{"compound": "monoclinic Hg2TcO2F4", "space_group": "C2/m", "method": "r2SCAN+rVV10", "ΔH_f [eV atom⁻¹]": -1.61}
{"compound": "Sr2Pd2Cu15", "space_group": "R-3m", "method": "r²SCAN", "ΔH_f [eV atom⁻¹]": -0.09}
{"compound": "orthorhombic Cs2MnSiS4", "space_group": "Fddd", "method": "r2SCAN+rVV10", "ΔH_f [eV atom⁻¹]": -1.28}
{"compound": "Gd[B(OH)4](SO4)·2H2O", "space_group": "P21/m", "method": "r2SCAN+rVV10", "ΔH_f [eV atom⁻¹]": -1.73}
{"compound": "UI4Br", "space_group": "P-1", "method": "r2SCAN+rVV10", "ΔH_f [eV atom⁻¹]": -0.99}
{"compound": "Cs2Si2Se5", "space_group": "C2/c", "method": "r2SCAN+rVV10", "ΔH_f [eV atom⁻¹]": -1.00}
{"compound": "Hf2IrPd", "space_group": "Cmcm", "method": "r²SCAN", "ΔH_f [eV atom⁻¹]": -0.88}
{"compound": "tetragonal ScNbNi4Al2", "space_group": "P4/mmm", "method": "r²SCAN", "ΔH_f [eV atom⁻¹]": -0.56}
{"compound": "La2RuPt", "space_group": "P4/mmm", "method": "r²SCAN", "ΔH_f [eV atom⁻¹]": -0.65}
{"compound": "KLiRuCl6", "space_group": "P-31c", "method": "r2SCAN+rVV10", "ΔH_f [eV atom⁻¹]": -1.42}
{"compound": "rhombohedral TlSr2IO6", "space_group": "R3", "method": "r²SCAN", "ΔH_f [eV atom⁻¹]": -1.67}
{"compound": "LiTi2(PO4)3", "space_group": "R-3c", "method": "r²SCAN", "ΔH_f [eV atom⁻¹]": -2.77}
{"compound": "monoclinic K3CeBr7", "space_group": "Cm", "method": "r2SCAN+rVV10", "ΔH_f [eV atom⁻¹]": -1.86}
{"compound": "cubic Sr2FeAlO6", "space_group": "Fm-3m", "method": "r2SCAN+U", "ΔH_f [eV atom⁻¹]": -2.58}
{"compound": "CrNi15Al4", "space_group": "P4/mmm", "method": "r²SCAN", "ΔH_f [eV atom⁻¹]": -0.34}
{"compound": "orthorhombic La3MnSi2", "space_group": "Pnma", "method": "r²SCAN", "ΔH_f [eV atom⁻¹]": -0.60}